Computed values

(103)-oriented BeGa$_2$Se$_4$ surface (#121)
functional: r2SCAN+rVV10
surface energy: 0.6 J m⁻²

(011)-oriented Ba$_6$Sc$_2$Te$_3$O$_{18}$ surface (#71)
functional: r²SCAN
surface energy: 1.2 J m⁻²

Sc5Te8 (C2/m), (11-1) surface
functional: r2SCAN+rVV10
surface energy: 0.5 J m⁻²

(11$\bar{2}$0)-oriented VMnSi$_4$ surface (#181), no spin
functional: r²SCAN
remark: may be polar
surface energy: 2.1 J m⁻²

(001)-oriented CaSnSe$_2$ surface (#141)
functional: r2SCAN+rVV10
surface energy: 0.4 J m⁻²

(01$\bar{1}$1)-oriented Ti$_2$Cu$_2$O surface (#164)
functional: r²SCAN
surface energy: 1.1 J m⁻²

(100)-oriented TaW$_2$Pd surface (#131)
functional: r²SCAN
surface energy: 3.0 J m⁻²

(11$\bar{2}$0)-oriented Ba$_2$CaB$_2$N$_4$ surface (#166)
functional: r²SCAN
surface energy: 1.8 J m⁻²

(001)-oriented CsKYSc$_8$Zr$_5$N$_{16}$ surface (#10)
functional: r²SCAN
surface energy: 0.3 J m⁻²

(11$\bar{2}$0)-oriented Hf$_3$TaWSi$_3$N surface (#162)
functional: r²SCAN
surface energy: 2.3 J m⁻²

Gd3NTe3 (Cmce), (100) surface
functional: r2SCAN+rVV10
surface energy: 0.6 J m⁻²

(110)-oriented Ni$_4$CuGa$_3$ surface (#229), no spin
functional: r²SCAN
surface energy: 1.5 J m⁻²

(10$\bar{1}$0)-oriented hexagonal Laves phase zirconium dialuminide surface
functional: r²SCAN
surface energy: 1.8 J m⁻²

Y2Ni (P3m1), (10-11) surface, no spin
functional: PBEsol
remark: perhaps lowered by a distortion
surface energy: 1.1 J m⁻²

(010)-oriented Ga$_5$Al$_6$SbAs$_{10}$ surface (#44)
functional: r²SCAN
surface energy: 0.6 J m⁻²

BaLaAlTiO6 (Pmmm), (011) surface
functional: r²SCAN
surface energy: 1.3 J m⁻²